DFT results

According to PET-OMat-S (machine-learned potential), Al_Sn in Heusler VCo2Sn (1 in 8) has a ΔE_sub of -1.42 eV.